Mg3Cu2As2Te in P4/mmm by DFT-PBE -> density of states within about 0.4 eV of the Fermi energy 0.316 states/eV per atom
CsRb4Ca2As3 in I4/mmm by AM05 -> formation energy -0.64 eV/atom